| Formula | Space group | Theory | Volume [Å³/atom] |
|---|---|---|---|
| Mg2PbGeAs4 | I-4, tetragonal | r2SCAN0+SOC | 26 |
| RuCuGaAl | F-43m, cubic | OFR2 | 13 |